Within harmonic transition-state theory on RPBE//rev-vdW-DF2, Al(CH3O)I(ads) → AlI(ads) + CH3O(ads) on Al3Ta(110) with Al termination (remark: the saddle has no imaginary mode on a rigid slab) is found to have a decadic logarithm of the forward rate coefficient in s⁻¹ at 200 °C of 5.0, a decadic logarithm of the forward rate coefficient in s⁻¹ at 300 °C of 6.3 and a decadic logarithm of the forward rate coefficient in s⁻¹ at 400 °C of 7.2.
Within ωB97M-V/SMD//B3LYP-D4, the aqueous cleavage of the B-N bond of B(NH2)(OH)-NHB(NH2)2 (a cluster model of boron nitride) by acid hydrolysis with H3O⁺ (3 additional explicit water molecules, 1 M etchant, associative mechanism) (remark: this method missed its lab check) is found to have a G(reactant complex) − G(separated reactants) at 25 °C of -6.8 kJ/mol, a relative Gibbs energy of TS1 (B-O formation, 25 °C, separated reactants taken as zero) of 16.7 kJ/mol, a relative free energy ΔG of the adduct IM1 at 25 °C (separated reactants taken as zero) of 3.4 kJ/mol, a ΔG(separated reactants → TS2) at 25 °C with 2 H transfers in TS2 of 9.0 kJ/mol, a Gibbs free energy of the second intermediate (adduct) relative to the separated reactants at 25 °C of -29.6 kJ/mol and a G(TS3, 3 H transfers) − ΣG(isolated reactants) at 25 °C of 16.2 kJ/mol.
Within harmonic transition-state theory on rev-vdW-DF2, the reaction Ir(acac)(CO)2* + O* → Ir(CH3C(O)CC(CH3)O)(CO)2* + OH* on Ir(111) precovered with 5.0 O per nm² (1.61 nm² cell, acac: acetylacetonate) (remark: this method missed its lab check on clean surfaces' barriers; may be too fast, as any rise to the separated fragments isn't counted) is found to have a log10 k_fwd (s⁻¹ per site, unit coverages) at 200 °C of -5.4, a log10 k_fwd (s⁻¹ per site, unit coverages) at 300 °C of -2.4 and a log10 k_fwd (s⁻¹ per site, unit coverages) at 400 °C of -0.3.
Zn-doped polar orthorhombic ZrO2 (Pca2₁) with Zn on 9.38% of cation sites and charge-compensating vacancies on 4.69% of O sites (σ = 0, Zr29Zn3O61 SQS (one configuration), lowest path found for P reversal of 32 f.u., no constraint on the path) was studied in HSE06 on r²SCAN+rVV10 geometries (remark: not checked against measurements), where its ferroelectric switching barrier equals 46.9 meV per formula unit.
Within ωB97M-V//r²SCAN+rVV10, the etch step (*O)2SiF2 + HF(g) → (*O)SiF3 + *OH (HF breaking the Si-O back bond) on amorphous SiO2 with 4.1 OH per nm² (at a site where one Si atom starts bonded to F at 1.58, F at 1.58, O at 1.59, O at 1.61 Å, 1.45 nm² cell) (remark: r2SCAN+rVV10 missed its lab check on barriers; one patch of a glass that a learned potential made; one site of one small amorphous model; the surface is metastable, as it has a lower form) is found to have an intrinsic activation energy (relative to the adsorbed reactant) of 0.87 eV, a saddle-point energy relative to the separated reactants of 0.56 eV, a transition-state energy relative to the final state, ETS − EFS of 0.85 eV and an overall activation energy, taken as the largest climb from any state to a later one of 0.87 eV.
a doubly H-occupied O vacancy in amorphous indium gallium zinc oxide (In:Ga:Zn = 4:2:3) was studied in DD-PBE0 (remark: a learned potential made the glass; not checked against measurements), where its site-to-site variation (standard deviation) of the +2/0 defect level equals 0.17 eV and its site-to-site variation (standard deviation) of the +2/0 level, after any energetically favourable hop at each charge equals 0.24 eV.
An O atom (bonded to 2 Ga and 1 Zn at 1.78 to 2.01 Å) in amorphous InGaZnO4 of low density (5.53 g/cm³) (defect-free, quenched sample 5) was studied in HSE06 on r²SCAN geometries (remark: such values missed their lab check; a learned potential made the glass), where its ¹⁷O QCC (C_Q) equals 5.77 MHz.
Within r²SCAN on HSE06 geometries, a Si_Al center in α-Al2O3 (charge 0, spin 1/2, about C3 symmetry, nucleus: O with 1 Si at 1.73 Å and 3 Al at 1.88 to 2.10 Å, 1.73 Å from the atom with the most spin, mean of 3 alike) (remark: this charge is never the stable one; in a test radical the isotropic part was over 25% off the all-electron value) is found to have a ¹⁷O isotropic hyperfine coupling constant of -93.9 MHz and an anisotropic ¹⁷O hyperfine coupling constant b (A∥ = a + 2b) of -7.29 MHz.
A Ge_B center in cubic BAs [F-43m, #216] (charge state +1, free-carrier scattering neglected, defect concentration 1 × 10²⁰ cm⁻³, T = 300 K, RTA) was studied in r²SCAN + T-matrix and Boltzmann transport (remark: this method missed its lab check on dopants that give free carriers), where its ν at 50% cumulative κL equals 4.8 THz and its Λph at 50% cumulative κph equals 250 nm.
An O atom (bonded to 2 Ga and 2 Zn; 3.55 Å from the defect) at interstitial H (charge +1; as a hydroxyl; nearest metals Zn at 2.4 Å, Zn at 2.5 Å, Ga at 2.6 Å, Zn at 2.7 Å and In at 2.7 Å) in amorphous oxide with a metal composition of In:Ga:Zn = 1:3:2 was studied in HSE06 on r²SCAN geometries (remark: such values missed their lab check; a learned potential made the glass), where its ¹⁷O QCC (C_Q) equals -2.15 MHz.
gaseous GeF2(NH2) (name: amidodifluorogermanium) was studied in binary-encounter-Bethe (BEB) theory on Hartree-Fock orbitals with an ωB97M-V threshold (remark: not checked against measurements), where its 10 eV total electron ionisation (EI) cross-section equals 0.0229 Å², its 12 eV total electron ionisation (EI) cross-section equals 0.162 Å², its 15 eV total electron ionisation (EI) cross-section equals 0.507 Å², its 20 eV total electron ionisation (EI) cross-section equals 1.47 Å², its 30 eV total electron ionisation (EI) cross-section equals 3.64 Å² and its 50 eV total electron ionisation (EI) cross-section equals 5.81 Å².
Si–N bond cleavage by F⁻ in the silicon nitride cluster model Si(NHSiH3)(NH2)2-NHSiH3 in aqueous solution (3 additional explicit water molecules, 1 M etchant, associative mechanism) was studied in LC-ωPBE-D3(BJ)/SMD//B3LYP-D4 (remark: this method missed its lab check), where its G(reactant complex) − G(separated reactants) at 25 °C equals 25.9 kJ/mol, its relative Gibbs energy of TS1 (Si-F formation, 25 °C, separated reactants taken as zero) equals 59.6 kJ/mol, its relative free energy ΔG of the adduct IM1 at 25 °C (separated reactants taken as zero) equals 51.1 kJ/mol, its Gibbs free energy of the second intermediate (adduct) relative to the separated reactants at 25 °C equals 76.4 kJ/mol, its relative Gibbs energy of TS3 (Si-N scission, 25 °C, separated reactants = 0) equals 88.0 kJ/mol and its Gibbs free energy of the product complex relative to the separated reactants at 25 °C equals 24.3 kJ/mol.
Within r²SCAN, a nearest-neighbor C_Si–O_i pair in beta-Si3N4 (charge -2, atom: C with 1 O at 1.23 Å and 2 N at 1.43 to 1.44 Å, part of the defect) is found to have a ground-state partial charge on carbon from Bader analysis of 1.78 e.
A Ga_Mg center in periclase (MgO) (global-minimum configuration found for each charge state) was studied in DD-r²SCAN (remark: not checked against measurements), where its E(+/−) - E_VBM equals 7.26 eV, its pressure coefficient of the energy separation from the VBM up to the (+1/-1) level equals 48 meV/GPa and its pressure dependence of the (+1/-1) level depth below EC, d(EC − ET)/dP equals 17 meV/GPa.
Within r²SCAN, a free-standing 2.96 nm thick (110) film of IrAl [Pm-3m] (14 atomic layers, 300 K, current along [001], by projection on atomic spheres) is found to have a proportion of conductance from surface states in the ballistic limit (weight within 5 Å of the surface exceeding 75%) of 37 %.
Within r²SCAN+rVV10, MoF6 on AlN(0001) terminated by a 3:1 mix of NH2 and NH3 on the top Al atoms (adsorbed without dissociation, 1.00/nm²) (remark: the gap nearly closes, so it's sensitive to the cell and method; the slab has an unscreened polarization field) is found to have a sum of the net atomic Bader charges over the adsorbate of -0.39 e, a ΔE_vac on adsorption of 1.14 eV and an unsigned net spin moment of the adsorbate by Hirshfeld population analysis of 0.37 μ_B.
Within B2GP-PLYP-D3(BJ)//ωB97X-D3(BJ), the gas-phase dissociative electron attachment e⁻ + Si(NEtMe)(OMe)3 → Si(OMe)3⁻ + NEtMe (remark: not checked against measurements) is found to have a thermochemical threshold Eth(0 K) of 3.05 eV.
Within RPBE on rescaled r²SCAN geometries, a substrate-free layer, 0.27 nm thick, parallel to the (110) plane of Rh [Fm-3m, #225] (2-layer slab at 300 K, current in the [1-10] direction) (remark: not checked against measurements) is found to have a Sharvin conductance per unit width of 6.93 G₀/nm, a ballistic conductance per unit area of 1.97 ×10¹⁵ S/m², a (G_bal/A)/(G_bal/A)_bulk of 0.872 and a relative conductivity σ/σ_bulk (constant-τ approximation, same τ for both) of 0.841.
the reaction Mo(CH2CHCHCH2)3(g) + 8 O2(g) → Mo(s) + CH2CHCHCH2(g) + 8 CO2(g) + 6 H2(g) was studied in ωB97M-V with measured sublimation enthalpies (remark: this method missed its lab check), where its reaction enthalpy at 298 K equals -34.77 eV.
Within r²SCAN (VASP), Os on Ru's site at the intrinsic stacking fault on (111) in Ru [Fm-3m] (remark: not checked against measurements) is found to have an E_seg at the site nearest the fault plane, negative for binding of -0.012 eV.
A surface N atom (bonded to 3 H and Si; donating an H bond to Cl, donating an H bond to N; 0.1 Å below the adsorbate-free surface's top heavy atom) beside reacted Cl2 (split into Cl (on Si) and Cl (with no bond to the surface)) on dimerized Si(100) (2×1) fully covered by NH2/H pairs, one per dimer, with the NH2 groups in line along one side of the row (coverage 0.85 × 10¹⁴ cm⁻²) was studied in r²SCAN+rVV10 (remark: other products may be lower), where its smallest bond length d(N–H) equals 1.02 Å, its max. N-H bond distance equals 1.07 Å, its nitrogen–silicon bond length equals 1.87 Å, its H-to-acceptor separation in the H bond donated to chlorine equals 1.95 Å and its H-to-acceptor separation in the H bond donated to nitrogen equals 2.20 Å.
Within HSE, a Ga vacancy near the interface of Al2O3 on GaN(0001) (in GaN, 6.1 Å from interface 1 (GaN (0001), Ga face, against Al2O3), 4 N neighbours) (remark: one site in one model) is found to have a net spin magnetic moment in charge state -1 of 2 μ_B, a minimum nitrogen–nitrogen separation across the vacancy in the -1 charge state of 3.41 Å and a maximum Hirshfeld spin moment on a single atom (N), charge state -1 of 0.75 μ_B.
Within r²SCAN+rVV10, RuO4 adsorbed on a full inhibitor layer of 1-hexyne (bound by BuCCH → C6H9* + ½ H2; 6.1 per nm²) on pristine Cu(111) (surface cell area 1.48 nm²) (remark: it binds more strongly between the inhibitors; the adsorbed precursor is ionized, so this holds only at about one per cell) is found to have a d_min(O_molecule–H_inhibitor) of 2.38 Å, a height of the precursor Ru atom above the topmost heavy atom of the undisturbed layer of 2.9 Å and a total Bader charge of the adsorbed molecule of -0.51 e.
Within LAK on r²SCAN geometries, InGaZnO4 (R3m) doped with hafnium to 4.9×10²⁰ atoms/cm³ (4% of the gallium sites) (periodically doped crystal, Ga and Zn segregated by layer, neutral dopants, cell held at the pristine r2SCAN size and shape, no spin-orbit interaction) (remark: the same calculation in HSE06 missed its lab check) is found to have a calculated ΔEg (undoped host, same electron density, jellium background) of 0.006 eV, an absorption-edge blueshift for the pristine host with as many added electrons and a uniform compensating background of 0.773 eV, a m*_opt (undoped host + jellium, same electron concentration) of 0.359 m_0 and a bare plasma frequency ωp of the dopant-free host with equally many electrons in jellium of 1.37 eV.
Al,Ta-codoped polar orthorhombic HfO2 (Pca2₁) with 3.12% Al and 3.12% Ta on the cation sites (no applied stress, random alloy modelled by one Hf30AlTaO64 SQS, single-domain, axis convention: 1 the longest axis, 3 parallel to P on the fluorite-referenced branch) was studied in HSE (remark: not checked against measurements), where its piezoelectric charge constant d33 equals -1.7 pm/V, its piezoelectric charge constant d31 equals -5.9 pm/V, its piezoelectric charge constant d32 equals -1.3 pm/V, its piezoelectric charge constant d15 equals -5.0 pm/V, its piezoelectric charge constant d24 equals 5.9 pm/V and its film piezoelectric modulus d33,f under substrate clamping, along c equals -3.47 pm/V.
CH3CH2C adsorbed on Al-terminated Al3Ti(110) was studied in rev-vdW-DF2, where its Bader net charge Q_ads equals -1.75 e, its adsorption-induced work function shift Δφ for a surface area of 1.4 nm² per adsorbate equals -0.11 eV and its upper end of the adsorbate's harmonic vibrational spectrum equals 2994 cm-1.
Within r²SCAN on r²SCAN+rVV10 geometries, a t-HfO2 (101) slab in vacuum (P42/nmc, 6 cation layers) (indexed on a 3.6 × 3.6 × 5.2 Å cell, 1×2 cell, bare, doped with 1 Si for Hf per 89 Å² cell, dopants in the second cation layer) (remark: not checked against measurements) is found to have a Si incorporation energy with uptake of α-cristobalite SiO2 and release of monoclinic HfO2 of 0.532 eV per Si and a ΔE_vac(doped) − ΔE_vac(undoped) with ΔE_vac taken as dopant-side face minus far face of -0.01 eV.
Within r²SCAN, the monoclinic polymorph of HfO2 (space group P21/c) (epitaxially strained to the (101) plane of the polar phase at 0% biaxial strain, in its own lowest-energy orientation) (remark: not checked against measurements; the monoclinic phase is strongly distorted) is found to have a smallest pseudocubic lattice constant of 5.030 Å, a median of the three pseudocubic lattice parameters of 5.150 Å and a longest pseudocubic lattice constant of 5.533 Å.
Within GGA-PBEsol, Ge on Al's site in zinc-blende AlAs [F-43m] (charge +1) is found to have a distance between Ge and its 4 nearest As neighbours of 2.47 Å and a longitudinal force constant ΦL(Ge–As) for the 4 As atoms nearest to Ge of 6.0 eV/Å².
Within HSE06 on r²SCAN+rVV10 geometries, a free-standing (001) film of 6 cation layers cut from polar orthorhombic (Pca21) Hf0.5Zr0.5O2 (polar axis c, Hf and Zr in alternate planes, with 1 × (O replaced by N on the positive face and H⁺ added on the negative face) per 26 Å² cell) (remark: not checked against measurements; sensitive to the arrangement of H) is found to have a vacuum level (VL) offset of the +P face with respect to the −P face of 1.65 eV.
The reaction SiH4(g) + H* → SiH3* + H2(g) (exchange with a surface group; the molecule's Si atom gives one of its own H atoms to the leaving group, and takes the surface's) at a surface Si atom on H/Si(001)-(2×1) with one subsurface Ge atom under the active site (2.36 nm² supercell) was studied in r²SCAN+rVV10, where its ZPE shift of the forward reaction barrier, from the adsorbed state equals -0.13 eV, its ZPE correction to the apparent activation barrier, measured from the separated reactants equals -0.09 eV, its change in zero-point energy on adsorption, before reaction equals 0.04 eV and its zero-point vibrational energy (ZPVE) correction to the reaction energy between separated reactants and separated products equals -0.10 eV.
Within r²SCAN, ordered Y-for-Ga substitution (1 per 8 Ga sites) in gallium arsenide GaAs [F-43m, #216] (charge-neutral Ga7YAs8 cell with F-43m symmetry, under [111] uniaxial tensile stress, remaining stresses zero) is found to have a strain perpendicular to both the pulling direction and [1-10] at 1% axial extension of -0.3 %, a strain perpendicular to both the pulling direction and [1-10] at 2.5% axial extension of -0.6 %, a strain perpendicular to both the pulling direction and [1-10] at 5% axial extension of -1.2 %, a strain perpendicular to both the pulling direction and [1-10] at 7.5% axial extension of -1.7 %, a strain perpendicular to both the pulling direction and [1-10] at 10% axial extension of -2.1 % and a strain perpendicular to both the pulling direction and [1-10] at 12.5% axial extension of -2.5 %.